Computed values

Compound & Symmetry & System & Theory & Remark & Electron band mass [m₀] \\
\hline
CdZnTe2 & P3m1 & -3% axial strain in the [11-20] direction & DFT (LDA) & - & 0.07 \\
RbNaO8I2 & R-3m & - & DFT-PBE & - & 0.61 \\
GaAsP2S6 & R3 & - & vdW-DF-cx & - & 1.16 \\
SnGeBi2Te5 & P1 & P1 ordered phase, 56% dissimilar pairs & PW91 & doubtful & 0.14 \\
Ca2ZrTiO6 & Fm-3m & in the Sr2ZrTiO6 lattice & LAK & - & 0.70 \\
CSi3O8 & P3m1 & - & DFT (LDA) & - & 0.61 \\
GaAl6BN8 & P-42m & - & mBJ & - & 0.44 \\
ZrSi7C8 & P3m1 & - & GFN1-xTB (tight binding) & - & 5.15 \\